DFT results

At the r²SCAN+rVV10 level, H2S on an AlN(10-10) slab terminated by one NH2 per top Al atom and one H per top N atom (coverage 1.08 per nm², intact) (remark: at best metastable, as a reacted form is lower in r2SCAN+rVV10) shows a Bader charge on the adsorbate (net, positive for electron loss) of -0.04 e and an E_vac(after adsorption) − E_vac(before adsorption) of 0.50 eV. According to r²SCAN+rVV10, MoF6 adsorbed on bare TiN(100) (coverage 0.86 per nm², intact) has a Bader charge on the adsorbate (net, positive for electron loss) of -1.68 e and an adsorption-induced work function change of 2.33 eV. At the rev-vdW-DF2 level, the RhCl adsorbate on the Al/Rh-terminated RhAl(110) facet shows a Bader charge on the adsorbate (net) of -1.29 e, an adsorption-induced work function change at a coverage of one adsorbate per 1.01 nm² of 0.12 eV and a maximum harmonic vibrational wavenumber of the adsorbate of 248 cm^-1. At the rev-vdW-DF2 level, atomic H adsorbed on Ir(111) precovered with 1.2 (MeCp) per nm² (1.61 nm² cell) shows a Bader charge on the adsorbate (net) of -0.10 e, a work function change upon adsorption, ΔΦ of 0.01 eV and a maximum harmonic vibrational wavenumber of the adsorbate of 2131 cm^-1. According to r²SCAN+rVV10, CHF3 adsorbed on bare β-Si3N4(0001) (coverage 0.67 per nm², intact) (remark: the surface is metastable, as it has a lower form; at best metastable, as a reacted form is lower in r2SCAN+rVV10) has a Bader charge on the adsorbate (net, positive for electron loss) of -0.04 e and an E_vac(after adsorption) − E_vac(before adsorption) of -0.43 eV. At the rev-vdW-DF2 level, OBO on the (111) surface of rhodium shows a Bader charge on the adsorbate (net) of -0.56 e, an adsorption-induced work function change at a coverage of one adsorbate per 1.01 nm² of 0.29 eV and a maximum harmonic vibrational wavenumber of the adsorbate of 1773 cm^-1. According to r²SCAN+rVV10, trimethylgallium (TMGa) on clean Mo(110) (coverage 0.89 per nm², intact) (remark: at best metastable, as a reacted form is lower in r2SCAN+rVV10) has a Bader charge on the adsorbate (net, positive for electron loss) of -0.53 e and an adsorption-induced work function change of -0.66 eV. According to r²SCAN+rVV10, EtOH adsorbed on fluorinated bixbyite In2O3(111), with 3.4 bridging F per nm² (coverage 0.56 per nm², intact) has a Bader charge on the adsorbate (net, positive for electron loss) of 0.06 e and an E_vac(after adsorption) − E_vac(before adsorption) of -0.39 eV. At the r²SCAN+rVV10 level, atomic Cl adsorbed on bare Si(111), with adatoms and rest atoms (2×2) (coverage 0.65 per nm²) (remark: the gap nearly closes, so it's sensitive to the cell and method; some Bader basins are ill defined) shows a Bader charge on the adsorbate (net, positive for electron loss) of -0.78 e. According to r²SCAN+rVV10, iPrOH adsorbed on bare C54-TiSi2(001) (coverage 0.64 per nm², intact) (remark: the thin slab distorts; the surface is metastable, as it has a lower form) has a Bader charge on the adsorbate (net, positive for electron loss) of -0.01 e and an adsorption-induced work function change of -0.66 eV. At the r²SCAN+rVV10 level, SiMe3(NHSiMe3) adsorbed on bare Si0.5Ge0.5(100), with buckled dimers (p(2×2)) (coverage 0.82 per nm², intact) (remark: one random arrangement of the alloy) shows a Bader charge on the adsorbate (net, positive for electron loss) of -0.07 e and an E_vac(after adsorption) − E_vac(before adsorption) of -1.39 eV. At the rev-vdW-DF2 level, adsorbed cyclic CH2CH2CHCHCH on the CoSi(100) surface exposing both Co and Si shows a Bader charge on the adsorbate (net) of -0.69 e, an adsorption-induced work function change at a coverage of one adsorbate per 1.17 nm² of -0.46 eV and a maximum harmonic vibrational wavenumber of the adsorbate of 3077 cm^-1. According to r²SCAN+rVV10, TiBr4 on a distorted clean cubic TaN(100) surface (coverage 0.65 per nm², intact) (remark: the thin slab distorts; the surface is metastable, as it has a lower form) has a Bader charge on the adsorbate (net, positive for electron loss) of -0.97 e and an adsorption-induced work function change of 0.55 eV. At the rev-vdW-DF2 level, CH3C(O)2CC(CH)O adsorbed on Ru(10-15) shows a Bader charge on the adsorbate (net) of -1.90 e, an adsorption-induced work function change at a coverage of one adsorbate per 1.35 nm² of -0.05 eV and a maximum harmonic vibrational wavenumber of the adsorbate of 3037 cm^-1. At the r²SCAN+rVV10 level, CoCp(CO)2 adsorbed on Ge(100)-(2×1), with one Cl on each dimer atom (coverage 0.78 per nm², intact) shows a Bader charge on the adsorbate (net, positive for electron loss) of 0.08 e and an E_vac(after adsorption) − E_vac(before adsorption) of -0.44 eV. At the rev-vdW-DF2 level, Mo(PF3)3 adsorbed on the Mo/N-terminated (001) surface of β-Mo2N shows a Bader charge on the adsorbate (net) of -0.58 e, an adsorption-induced work function change at a coverage of one adsorbate per 1.62 nm² of 0.96 eV and a maximum harmonic vibrational wavenumber of the adsorbate of 833 cm^-1. At the r²SCAN+rVV10 level, HF on clean amorphous HfO2 (coverage 0.84 per nm², intact) (remark: one small patch, and a learned potential made the glass; at best metastable, as a reacted form is lower in r2SCAN+rVV10) shows a Bader charge on the adsorbate (net, positive for electron loss) of -0.08 e and an E_vac(after adsorption) − E_vac(before adsorption) of 0.05 eV. At the rev-vdW-DF2 level, AlI4 adsorbed on Al-terminated γ-TiAl(110) shows a Bader charge on the adsorbate (net) of -1.94 e, an adsorption-induced work function change at a coverage of one adsorbate per 1.37 nm² of 0.04 eV and a maximum harmonic vibrational wavenumber of the adsorbate of 297 cm^-1. At the r²SCAN+rVV10 level, BF3 on clean NiAl(110) (coverage 1.08 per nm², intact) shows a Bader charge on the adsorbate (net, positive for electron loss) of -0.91 e and an adsorption-induced work function change of 0.37 eV. According to r²SCAN+rVV10, hexafluoroacetylacetone (enol) adsorbed on chlorinated rutile TiO2(110), with 2.6 terminal Cl and 2.6 bridging Cl per nm² (coverage 0.87 per nm², intact) has a Bader charge on the adsorbate (net, positive for electron loss) of 0.00 e and an E_vac(after adsorption) − E_vac(before adsorption) of -0.56 eV. According to r²SCAN+rVV10, methanol adsorbed on clean RuAl(110) (coverage 1.00 per nm², intact) has a Bader charge on the adsorbate (net, positive for electron loss) of 0.02 e and an adsorption-induced work function change of -0.79 eV. At the rev-vdW-DF2 level, the HfNI2 adsorbate on the Hf/N-terminated HfN(100) facet (remark: the program warned about an electronic state) shows a Bader charge on the adsorbate (net) of -0.87 e, an adsorption-induced work function change at a coverage of one adsorbate per 1.03 nm² of 0.87 eV and a maximum harmonic vibrational wavenumber of the adsorbate of 763 cm^-1. According to rev-vdW-DF2, surface-bound Mo(N(CH3)2) on Mo5Si3 (110), Si-terminated has a Bader charge on the adsorbate (net) of 0.26 e, an adsorption-induced work function change at a coverage of one adsorbate per 1.01 nm² of -0.77 eV and a maximum harmonic vibrational wavenumber of the adsorbate of 2995 cm^-1. At the r²SCAN+rVV10 level, NEt3 adsorbed on bare Co(0001) (coverage 1.19 per nm², intact) shows a Bader charge on the adsorbate (net, positive for electron loss) of 0.00 e, an adsorption-induced work function change of -1.64 eV and a modulus of the adsorbate's Hirshfeld-projected spin magnetic moment of 0.03 Bohr magnetons. According to rev-vdW-DF2, BN on Si-terminated RhSi(011) (MnP prototype, axes b < a < c) has a Bader charge on the adsorbate (net) of -0.88 e, an adsorption-induced work function change at a coverage of one adsorbate per 1.58 nm² of 0.17 eV and a maximum harmonic vibrational wavenumber of the adsorbate of 1449 cm^-1. According to r²SCAN+rVV10, PH3 adsorbed on the W(110)(2×1)-O surface with O in threefold hollows at 1/2 ML (coverage 0.88 per nm², intact) (remark: at best metastable, as a reacted form is lower in r2SCAN+rVV10) has a Bader charge on the adsorbate (net, positive for electron loss) of 0.11 e and an adsorption-induced work function change of -0.60 eV. At the r²SCAN+rVV10 level, SiF4 adsorbed on 4H-SiC(0001), with one H on each top Si atom (coverage 1.02 per nm², intact) shows a Bader charge on the adsorbate (net, positive for electron loss) of -0.03 e and an E_vac(after adsorption) − E_vac(before adsorption) of 0.03 eV. At the rev-vdW-DF2 level, CNH on the (111) surface of nickel shows a Bader charge on the adsorbate (net) of -0.33 e, an adsorption-induced work function change at a coverage of one adsorbate per 0.85 nm² of -0.35 eV and a maximum harmonic vibrational wavenumber of the adsorbate of 3454 cm^-1. At the rev-vdW-DF2 level, HCO on the (111) surface of copper shows a Bader charge on the adsorbate (net) of -0.35 e, an adsorption-induced work function change at a coverage of one adsorbate per 0.9 nm² of -0.17 eV and a maximum harmonic vibrational wavenumber of the adsorbate of 2776 cm^-1. According to rev-vdW-DF2, Al(C2H5)Br adsorbed on the (110) facet of Al3Ta with Al as the terminating layer has a Bader charge on the adsorbate (net) of -0.30 e, an adsorption-induced work function change at a coverage of one adsorbate per 1.4 nm² of 0.07 eV and a maximum harmonic vibrational wavenumber of the adsorbate of 2980 cm^-1. According to r²SCAN+rVV10, CF2 adsorbed on the bare (0001) facet of Ti (coverage 0.84 per nm², intact) (remark: the slab's magnetism is unchecked; the slab's magnetism is probably much exaggerated; at best metastable, as a reacted form is lower in r2SCAN+rVV10; some Bader basins are ill defined) has a Bader charge on the adsorbate (net, positive for electron loss) of -1.29 e. At the rev-vdW-DF2 level, CH3CH(CH)NCHCH adsorbed on the NiSi (010) facet terminated by nickel and silicon (b axis shortest, c axis longest) shows a Bader charge on the adsorbate (net) of -2.16 e, an adsorption-induced work function change at a coverage of one adsorbate per 1.16 nm² of -0.74 eV and a maximum harmonic vibrational wavenumber of the adsorbate of 3052 cm^-1.